First-principles data

Formula  Symmetry  Theory  γ<sub>surf</sub> [J m⁻²]
(01-13)-oriented trigonal KSc<sub>2</sub>AsS<sub>2</sub> surface  No. 164  r2SCAN+rVV10  0.7